Computed values

We ran r2SCAN meta-GGA on H interstitial in low-density amorphous InGaZnO4 (4.75 g/cm³) (remark: a learned potential made the glass; not checked against measurements; in r2SCAN it would probably ionise first at some sites) and found that its standard deviation among sites of the lowest barrier to a single H jump between cations, q = -1 is 0.30 eV.